Calculated properties

## Hf3B2 (P4/mbm), on the lattice of Ta3B2
PET-OMat-S (machine-learned potential) results
elastic constant C44: 161.3 GPa
Poisson's ratio (Hill average): 0.304
longitudinal speed of sound in a polycrystal: 5.218 km/s
transverse speed of sound in a polycrystal: 2.770 km/s
elastic Debye temperature: 394.8 K

## OsPd8 (I4/mmm)
PET-OMat-S (machine-learned potential) results
volume: 15.1 Å³ per atom